DFT results

HSE06 predicts that Cs<sub>2</sub>CuP in No. 63 has a calculated electronic band gap of 1.63 eV. r2SCAN predicts that LiWN<sub>2</sub> in No. 194 has a transparency bandwidth above the lowest plasmon energy of 0.00 eV, a spectral bandwidth of optical hyperbolicity of 0.00 eV, a chroma C* of 11, a lightness L* of 43, a CIELAB a* of -1 and a b* value of -11. r2SCAN gives TiO(SeO<sub>3</sub>) in No. 7 an electronic part of the relative permittivity at the r²SCAN level of 4.68. r2SCAN gives Cs<sub>2</sub>Mg<sub>2</sub>(SO<sub>4</sub>)<sub>3</sub>(111) surface in No. 198 a γ<sub>surf</sub> of 0.52 J m-2. r2SCAN predicts that Na3Li(CN2)2 in R-3 has a total (electronic + ionic) dielectric constant of 5.4. r2SCAN predicts that Cu<sub>4</sub>InSn in No. 216 has a mass per unit volume of 9.02 g/cm³, a cohesive energy of 3.50 eV per atom and a DOS(E<sub>F</sub>) of 0.222 per eV per atom. Boltzmann equation in PET-MAD, on a structure that the potential relaxed and DFT didn't predicts that ordered Mg<sub>0.5</sub>Zn<sub>0.5</sub>O in No. 123 (temperature: 300, grain: 20) has a κ<sub>C</sub>/(κ<sub>P</sub> + κ<sub>C</sub>) at 300 K (phonon BTE, ML potential) of 2.60 %, a four-phonon scattering fraction for heat-carrying phonons at 300 K (BTE, MLIP) of 8.5 %, a thermal-conductivity-weighted median phonon mean free path at 300 K from the BTE with a machine-learning interatomic potential of 50.2 nm, a κ<sub>L</sub> along a at 300 K (MLIP, BTE) of 18.04 W/m-K, a lattice thermal conductivity along the b axis at 300 K from the Boltzmann transport equation with a machine-learning potential of 18.04 W/m-K and a κ<sub>L</sub> along c at 300 K (MLIP-BTE) of 13.71 W/m-K. r2SCAN gives the (021) surface of Li6BeO4 in Pmmn a γ<sub>surf</sub> of 0.67 J m-2. r2SCAN+rVV10 predicts that the (20-1) surface of AgTe4 in C2 has a γ<sub>surf</sub> of 0.25 J m-2. r2SCAN predicts that AuOCl in R-3 has a magnetic moment per atom of 0.00 Bohr magnetons per atom. phonons at Γ and the response to a field (r2SCAN+rVV10) predicts that LiTaN<sub>2</sub> in No. 166 (temperature: 300, carriers: holes, doping: 19) has a static dielectric constant ε<sub>s</sub> (AMSET input) of 238.4 and an effective phonon energy for polar optical scattering of 77 meV. r2SCAN gives LuPO4 in Cmcm a magnetic moment per atom of 0.00 Bohr magnetons per atom. r2SCAN, for the best-conducting or the mean polarisation predicts that PdAlO<sub>2</sub> in No. 166 has a photon energy at which the interband ε<sub>2</sub> reaches 1 for the best-conducting or the mean polarization of 0.55 eV. r2SCANh gives barium tritelluride in No. 113 a cell volume per atom of 36.2 Å^3/atom. HSE06 predicts that Zr3TiSn4O12 in R3m has a cell volume per atom of 14.1 Å^3/atom. r2SCAN gives CaGdCoNi<sub>3</sub>(01-15) surface in No. 160 a γ<sub>surf</sub> of 1.37 J m-2.